## Sr<sub>2</sub>AgGe<sub>2</sub>Si [Fmmm]
r²SCAN results
ρλ product along the least favorable axis: 163 ×10⁻¹⁶ Ω m²

## vanadium monoboride [Pnma]
r²SCAN results
ρλ product along the least favorable axis: 21.3 ×10⁻¹⁶ Ω m²